Simulation summary

Task: estimate the LDA result for InAlAsSb (P4/mmm, No. 123).
Answer: density of states within about 0.2 eV of the Fermi level 0.521 states/eV per atom and mean Fermi velocity 7.558 10⁵ m/s

Task: estimate the r2SCAN+SOC result for Fe2Au6Li (C2/m) (on the lattice of Fe2Au6Cu).
Answer: density of states within about 0.2 eV of the Fermi level 0.540 states/eV per atom, largest spin moment on one atom 3.296 μB and largest orbital moment on one atom, in size 0.027 μB